Mg2PCl (space group R3m); DFT-LDA (remark: doubtful: it relaxed to a cell whose proportions differ from the given one's by over 8%); enthalpy of formation -0.93 eV atom⁻¹